DFT results

r2SCAN run on a-InGaO (In:Ga = 1:2), Ga atom (neighbours O at 1.84, 1.94, 1.95 and 2.01 Å; H at 1.64 Å; nearest metal Ga at 3.06 Å; 1.64 Å from the defect) at an O vacancy holding one H (charge +1; as H on metal; the missing O was bonded to 1 In and 2 Ga; nearest metals Ga at 1.9 Å, In at 2.2 Å, Ga at 2.3 Å, Ga at 3.1 Å and Ga at 3.7 Å) (remark: not checked against measurements; a learned potential made the glass; without the cell's charged background, about 0.2 eV higher per unit of positive charge; with the core hole its sign may differ) finished: ΔE_B(Ga 1s, initial state) with respect to the pristine-film Ga average = 0.60 eV, initial-state Ga 1s core-level shift (CLS) from the same atom's binding energy in the pristine structure = 0.38 eV
r2SCAN run on In-Ga-Zn oxide (amorphous, 1:4:1 metal atomic ratio), Ga atom (bonded to 5 O; to 4 O without the defect; 2.74 Å from the defect) at an O vacancy (charge +2; the missing O was bonded to 1 In, 1 Ga and 1 Zn; nearest metals Zn at 2.2 Å, In at 2.4 Å, Ga at 2.7 Å, Ga at 3.2 Å and Ga at 3.8 Å) (remark: not checked against measurements; a learned potential made the glass; without the cell's charged background, about 0.2 eV higher per unit of positive charge; with the core hole its sign may differ) finished: ΔE_B(Ga 1s, initial state) with respect to the pristine-film Ga average = 0.35 eV, initial-state Ga 1s core-level shift (CLS) from the same atom's binding energy in the pristine structure = 0.28 eV